Simulation summary

Formula & Case & Method & Remark & Distance of the departing oxygen atom from the attacked tin atom [Å] & Sn(attacked)–O(molecule) distance [Å] & r(O_mol···H_transferred) [Å] & O···H distance (leaving atom to transferred atom) [Å] \\
\hline
amorphous-phase ZnSnO$_3$ & reaction Sn-O + H2O → Sn-OH + H-O of one molecule with one Sn-O bond, site: 2.13 Å Sn–O bond (typical), attacked Sn CN 6 (O), leaving O with 1 Zn and 2 Sn neighbours at 102° and 134° to the bond, end point of the reaction & r2SCAN+rVV10 & a learned potential made the glass; other bonds change too; the molecule falls apart with no barrier; the attacked bond doesn't fully break & 2.38 & 2.01 & 3.31 & 1.00 \\